Computed values

When the reaction PH3 → PH2* + H* (with the H going to the surface's N, opening one of the surface's Si-N bonds) on amorphous Si3N4 with 4.3 NH2 and 4.3 NH per nm² (1.16 nm² cell, gas at 10 Pa) is calculated with transition-state theory on rev-vdW-DF2//r²SCAN+rVV10 (remark: this method missed its lab check on sticking probabilities; an unconfirmed saddle; its edge-sharing tetrahedra may be unusually reactive; one patch of a glass that a learned potential made; the saddle may be that of another motion; the slab has a lower form; with estimated vibrations), the Arrhenius activation energy Ea with the adsorbed state as initial state, T = 250 °C is 1.02 eV, the log10 of the first-order rate constant for reaction of the adsorbed species, in s⁻¹, at 250 °C is 1.2, the log10 of the backward rate constant (s⁻¹) at 250 °C is 5.6 and the log₁₀ of the forward reaction rate per surface site (s⁻¹) at 250 °C, back reaction ignored is -7.2. We ran transition-state theory on r²SCAN+rVV10 on the reaction RuO4 → RuO4* (between the inhibitors) at a full inhibitor layer of benzenethiol (bound by PhSH → C6H5S* + ½ H2; 5.4 per nm²), less one molecule per cell, on bare Cu(111) slab (10 Pa gas pressure, 1.48 nm² cell) (remark: not checked against measurements; from a constrained structure, not a true saddle; the adsorbed precursor is ionized, so this holds only at about one per cell; the inhibitors move aside, over an unknown barrier; the top may be a constrained point on the way into the layer; with estimated vibrations) and found that its Arrhenius activation energy Ea with the adsorbed state as initial state, T = 250 °C is 0.68 eV, its log10 of the frequency factor for reaction of the adsorbed molecule in s⁻¹ at 250 °C is 12.1 and its log10 of the first-order rate constant for reaction of the adsorbed species, in s⁻¹, at 250 °C is 5.5. When the reaction O-H* + Hf(OtBu)4 → O-Hf(OtBu)3* + tBuOH (Hf(OtBu)4 = tetrakis(tert-butoxo)hafnium) at a full inhibitor layer of bis(dimethylamino)dimethylsilane (bound by SiMe2(NMe2)2 + H* → SiC4H12N* + C2H7N; 1.7 per nm²) on amorphous HfO₂ with 6.7 OH/nm² (10 Pa gas pressure, 1.19 nm² cell) is calculated with transition-state theory on HSE06-D3(BJ)//r²SCAN+rVV10 (remark: not checked against measurements; a higher saddle may lie on the way; a surface atom is drawn up, over an unknown barrier; an unconfirmed saddle; crowded by its periodic images; one patch of a glass that a learned potential made; with estimated vibrations), the Arrhenius activation energy Ea with the adsorbed state as initial state, T = 250 °C is 1.73 eV and the log10 of the first-order rate constant for reaction of the adsorbed species, in s⁻¹, at 250 °C is -3.9. We ran transition-state theory on HSE06-D3(BJ)//r²SCAN+rVV10 on the reaction BuSH → SBu* + H* (by S-H scission; BuSH = butanethiol) on Ge(100)-2×1:H, with a single H on every dimer atom (10 Pa gas pressure, 1.28 nm² cell) (remark: r2SCAN+rVV10 missed its lab check on sticking probabilities) and found that its Arrhenius activation energy Ea with the adsorbed state as initial state, T = 250 °C is 1.37 eV, its log10 of the first-order rate constant for reaction of the adsorbed species, in s⁻¹, at 250 °C is -1.0, its log10 of the backward rate constant (s⁻¹) at 250 °C is -0.3 and its log₁₀ of the forward reaction rate per surface site (s⁻¹) at 250 °C, back reaction ignored is -9.2. When the reaction O-H* + MoO2Cl2 → O-MoO2Cl* + HCl at a full inhibitor layer of pinacolborane (bound by HBpin + H* → BC6H12O2* + H2; 2.8 per nm²), less one molecule per cell, on amorphous SiO₂ with 4.1 OH/nm² (10 Pa gas pressure, 1.45 nm² cell) is calculated with transition-state theory on r²SCAN+rVV10 (remark: not checked against measurements; one patch of a glass that a learned potential made; the slab has a lower form; with estimated vibrations), the Arrhenius activation energy Ea with the adsorbed state as initial state, T = 400 °C is 0.53 eV, the log10 of the frequency factor for reaction of the adsorbed molecule in s⁻¹ at 400 °C is 11.7, the log10 of the first-order rate constant for reaction of the adsorbed species, in s⁻¹, at 400 °C is 7.8, the log10 of the backward rate constant (s⁻¹) at 400 °C is 11.1, the Ea,des of the gaseous product at 400 °C (Arrhenius) is 0.37 eV and the log10(A_des / s⁻¹) for the gaseous product at 400 °C is 15.7. When the reaction Hf(NMe2)4 → C8H23HfN4* + H* (by C-H scission; Hf(NMe2)4 = tetrakis(dimethylamido)hafnium) at a full inhibitor layer of 1-hexyne (bound by BuCCH → C6H9* + ½ H2; 6.3 per nm²) on bare Ru(0001) slab (10 Pa gas pressure, 1.57 nm² cell) is calculated with transition-state theory on optB88-vdW//r²SCAN+rVV10 (remark: not checked against measurements; a surface atom is drawn up, over an unknown barrier; from a constrained structure, not a true saddle; with estimated vibrations), the Arrhenius activation energy Ea with the adsorbed state as initial state, T = 250 °C is 6.14 eV, the log10 of the first-order rate constant for reaction of the adsorbed species, in s⁻¹, at 250 °C is -50.5 and the log10 γ (γ = reaction probability per collision) at 250 °C is -62.8. We ran transition-state theory on r²SCAN+rVV10 on the reaction O-H* + HfCl4 → O-HfCl3* + HCl at a full inhibitor layer of butanethiol (bound by BuSH + OH* → C4H9S* + H2O; 3.1 per nm²), less one molecule per cell, on amorphous Ta₂O₅ with 4.7 OH/nm² (10 Pa gas pressure, 1.27 nm² cell) (remark: not checked against measurements; an unconfirmed saddle; one patch of a glass that a learned potential made; the slab has a lower form; with estimated vibrations) and found that its Arrhenius activation energy Ea with the adsorbed state as initial state, T = 250 °C is 0.78 eV, its log10 of the frequency factor for reaction of the adsorbed molecule in s⁻¹ at 250 °C is 13.1, its log10 of the first-order rate constant for reaction of the adsorbed species, in s⁻¹, at 250 °C is 5.6, its log10 of the backward rate constant (s⁻¹) at 250 °C is 12.6 and its log10 γ (γ = reaction probability per collision) at 250 °C is 0.0. When the reaction O-H* + Ru(tmm)(CO)3 → O-Ru(CO)3(tmm·H)* (Ru(tmm)(CO)3 = tricarbonyl(trimethylenemethane)ruthenium) at a full inhibitor layer of (dimethylamino)trimethylsilane (bound by SiMe3(NMe2) + H* → SiC3H9* + C2H7N; 3.0 per nm²), less one molecule per cell, on hydroxylated m-ZrO₂(-111), bridging OH coverage 4.5 nm⁻² (10 Pa gas pressure, 1.33 nm² cell) is calculated with transition-state theory on ωB97M-V//r²SCAN+rVV10 (remark: not checked against measurements; with estimated vibrations), the Arrhenius activation energy Ea with the adsorbed state as initial state, T = 250 °C is 1.52 eV, the log10 of the first-order rate constant for reaction of the adsorbed species, in s⁻¹, at 250 °C is -1.5, the log10 of the backward rate constant (s⁻¹) at 250 °C is 6.3 and the log₁₀ of the forward reaction rate per surface site (s⁻¹) at 250 °C, back reaction ignored is -6.7. We ran transition-state theory on HSE06-D3(BJ)//r²SCAN+rVV10 on the reaction O-H* + HfCpCl3 → O-Hf(C5H5)Cl2* + HCl (HfCpCl3 = trichloro(cyclopentadienyl)hafnium) on amorphous WO₃ with 4.1 OH/nm² (model of the native oxide on W) (10 Pa gas pressure, 1.46 nm² cell) (remark: r2SCAN+rVV10 missed its lab check on sticking probabilities; a lower path may exist; one patch of a glass that a learned potential made) and found that its Arrhenius activation energy Ea with the adsorbed state as initial state, T = 250 °C is 0.60 eV, its log10 of the first-order rate constant for reaction of the adsorbed species, in s⁻¹, at 250 °C is 5.7, its log10 of the backward rate constant (s⁻¹) at 250 °C is 10.8 and its log10 γ (γ = reaction probability per collision) at 250 °C is -0.7. We ran transition-state theory on optB88-vdW//r²SCAN+rVV10 on the reaction [C5H7O2]* + Hf(NMe2)4 → NMe2* + [C5H7O2]Hf(NMe2)3* (Hf(NMe2)4 = tetrakis(dimethylamido)hafnium) at a full inhibitor layer of acetylacetone (enol) (bound by Hacac → C5H7O2* + ½ H2; 3.4 per nm²), less one molecule per cell, on pristine TiN(100) (10 Pa gas pressure, 1.78 nm² cell) (remark: not checked against measurements; with estimated vibrations) and found that its Arrhenius activation energy Ea with the adsorbed state as initial state, T = 250 °C is 1.63 eV, its log10 of the first-order rate constant for reaction of the adsorbed species, in s⁻¹, at 250 °C is -7.9 and its log₁₀ of the forward reaction rate per surface site (s⁻¹) at 250 °C, back reaction ignored is -15.2. We ran transition-state theory on HSE06-D3(BJ)//r²SCAN+rVV10 on the reaction Cl* + GeH4 → H* + GeH3Cl on Cl-terminated Si₀.₅Ge₀.₅(100)-(2×1) (one Cl per dimer atom) (10 Pa gas pressure, 1.22 nm² cell) (remark: r2SCAN+rVV10 missed its lab check on sticking probabilities; one random arrangement of the alloy) and found that its Arrhenius activation energy Ea with the adsorbed state as initial state, T = 250 °C is 1.31 eV, its log10 of the first-order rate constant for reaction of the adsorbed species, in s⁻¹, at 250 °C is -1.6, its log10 of the backward rate constant (s⁻¹) at 250 °C is 1.6 and its log10 γ (γ = reaction probability per collision) at 250 °C is -14.2. When the reaction Ru(EtCp)2 → C14H17Ru* + H* (by C-H scission; Ru(EtCp)2 = bis(ethylcyclopentadienyl)ruthenium) at a full inhibitor layer of acetylacetone (enol) (bound by Hacac → C5H7O2* + ½ H2; 2.7 per nm²), less one molecule per cell, on bare W(110) slab (10 Pa gas pressure, 1.48 nm² cell) is calculated with transition-state theory on optB88-vdW//r²SCAN+rVV10 (remark: not checked against measurements; a spectator ligand has slipped on or left its metal; with estimated vibrations), the Arrhenius activation energy Ea with the adsorbed state as initial state, T = 250 °C is 0.59 eV, the log10 of the first-order rate constant for reaction of the adsorbed species, in s⁻¹, at 250 °C is 7.4, the log10 of the backward rate constant (s⁻¹) at 250 °C is 5.1 and the log10 γ (γ = reaction probability per collision) at 250 °C is 0.0. We ran transition-state theory on optB88-vdW//r²SCAN+rVV10 on the reaction OH* + Hacac → acac* + H2O (Hacac = acetylacetone (enol)) on amorphous TiO₂ with 4.1 OH/nm² (10 Pa gas pressure, 1.46 nm² cell) (remark: r2SCAN+rVV10 missed its lab check on sticking probabilities; one patch of a glass that a learned potential made; with estimated vibrations) and found that its Arrhenius activation energy Ea with the adsorbed state as initial state, T = 250 °C is 0.05 eV, its log10 of the first-order rate constant for reaction of the adsorbed species, in s⁻¹, at 250 °C is 12.4, its log10 of the backward rate constant (s⁻¹) at 250 °C is 11.9 and its log10 γ (γ = reaction probability per collision) at 250 °C is -1.2. We ran transition-state theory on optB88-vdW//r²SCAN+rVV10 on the reaction HfCl4 → HfCl3* + Cl* on bare Rh(111) slab (10 Pa gas pressure, 0.99 nm² cell) (remark: r2SCAN+rVV10 missed its lab check on sticking probabilities; its electronic state is in doubt; r2SCAN+rVV10's magnetism here may be an artefact) and found that its Arrhenius activation energy Ea with the adsorbed state as initial state, T = 250 °C is 0.23 eV, its log10 of the first-order rate constant for reaction of the adsorbed species, in s⁻¹, at 250 °C is 10.5, its log10 of the backward rate constant (s⁻¹) at 250 °C is 11.4 and its log₁₀ of the forward reaction rate per surface site (s⁻¹) at 250 °C, back reaction ignored is 4.1. When the reaction O-H* + MoO2Cl2 → O-MoO2Cl* + HCl at a full inhibitor layer of 1,2,4-triazole (bound by triazole + OH* → C2H2N3* + H2O; 2.7 per nm²), less one molecule per cell, on amorphous Al₂O₃ with 7.2 OH/nm² (10 Pa gas pressure, 1.11 nm² cell) is calculated with transition-state theory on r²SCAN+rVV10 (remark: not checked against measurements; one patch of a glass that a learned potential made; the slab has a lower form; with estimated vibrations), the Arrhenius activation energy Ea with the adsorbed state as initial state, T = 400 °C is 0.67 eV, the log10 of the frequency factor for reaction of the adsorbed molecule in s⁻¹ at 400 °C is 13.2, the log10 of the first-order rate constant for reaction of the adsorbed species, in s⁻¹, at 400 °C is 8.2 and the log10 γ (γ = reaction probability per collision) at 400 °C is 0.0. When the reaction [C5H7O2]* + Ru(tmm)(CO)3 → [C5H7O2]Ru(tmm)(CO)2* + CO (Ru(tmm)(CO)3 = tricarbonyl(trimethylenemethane)ruthenium) at a full inhibitor layer of acetylacetone (enol) (bound by Hacac + OH* → C5H7O2* + H2O; 2.8 per nm²) on native copper oxide modeled as Cu₂O(100) with 5.6 bridging OH nm⁻² (10 Pa gas pressure, 1.43 nm² cell) is calculated with transition-state theory on r²SCAN+rVV10 (remark: not checked against measurements; an unconfirmed saddle; with estimated vibrations), the Arrhenius activation energy Ea with the adsorbed state as initial state, T = 250 °C is 2.16 eV, the log10 of the frequency factor for reaction of the adsorbed molecule in s⁻¹ at 250 °C is 12.4, the log10 of the first-order rate constant for reaction of the adsorbed species, in s⁻¹, at 250 °C is -8.5, the log10 of the backward rate constant (s⁻¹) at 250 °C is 4.7 and the log10 γ (γ = reaction probability per collision) at 250 °C is -23.1. When the reaction Cl* + Si2H6 → H* + SiH2(SiH3)Cl on Si(100)-2×1:Cl, with a single Cl on every dimer atom (10 Pa gas pressure, 1.18 nm² cell) is calculated with transition-state theory on rev-vdW-DF2//r²SCAN+rVV10 (remark: this method missed its lab check on sticking probabilities; a lower, reacted state exists), the Arrhenius activation energy Ea with the adsorbed state as initial state, T = 250 °C is 1.43 eV, the log10 of the first-order rate constant for reaction of the adsorbed species, in s⁻¹, at 250 °C is -2.7, the log10 of the backward rate constant (s⁻¹) at 250 °C is 1.2 and the log10 γ (γ = reaction probability per collision) at 250 °C is -16.4. When the reaction SiMe(NMe2)3 → SiMe(NMe2)2* + NMe2* (SiMe(NMe2)3 = tris(dimethylamino)(methyl)silane) on bare Mo(110) slab (10 Pa gas pressure, 1.12 nm² cell) is calculated with transition-state theory on optB88-vdW//r²SCAN+rVV10 (remark: r2SCAN+rVV10 missed its lab check on sticking probabilities; the saddle may be that of another motion), the Arrhenius activation energy Ea with the adsorbed state as initial state, T = 250 °C is 0.03 eV, the log10 of the first-order rate constant for reaction of the adsorbed species, in s⁻¹, at 250 °C is 12.5, the log10 of the backward rate constant (s⁻¹) at 250 °C is -4.6 and the log10 γ (γ = reaction probability per collision) at 250 °C is 0.0. When the reaction [C2H5O]* + HfCl4 → Cl* + [C2H5O]HfCl3 at a full inhibitor layer of ethanol (bound by EtOH → C2H5O* + H*; 5.1 per nm²) on bare TiSi₂(001) in the C54 phase (10 Pa gas pressure, 1.57 nm² cell) is calculated with transition-state theory on rev-vdW-DF2//r²SCAN+rVV10 (remark: not checked against measurements; the slab has a lower form; with estimated vibrations), the Arrhenius activation energy Ea with the adsorbed state as initial state, T = 250 °C is 0.84 eV, the log10 of the first-order rate constant for reaction of the adsorbed species, in s⁻¹, at 250 °C is 3.9, the log10 of the backward rate constant (s⁻¹) at 250 °C is 12.5 and the log10 γ (γ = reaction probability per collision) at 250 °C is -10.7. When the reaction N-H* + Ru(EtCp)(NC4H4) → N-Ru(EtCp)* + pyrrole (Ru(EtCp)(NC4H4) = (ethylcyclopentadienyl)(pyrrolyl)ruthenium) on AlN(0001), with NH2 on three in four of the top Al atoms and NH3 on the rest (1.00 nm² cell, gas at 10 Pa) is calculated with transition-state theory on r²SCAN+rVV10 (remark: this method missed its lab check on sticking probabilities; a higher saddle may lie on the way; other bonds change too; the polar slab has an unscreened field), the Arrhenius activation energy Ea with the adsorbed state as initial state, T = 250 °C is 2.19 eV, the log10 of the frequency factor for reaction of the adsorbed molecule in s⁻¹ at 250 °C is 13.6, the log10 of the first-order rate constant for reaction of the adsorbed species, in s⁻¹, at 250 °C is -7.5, the log10 of the backward rate constant (s⁻¹) at 250 °C is 6.8 and the log10 γ (γ = reaction probability per collision) at 250 °C is -18.6.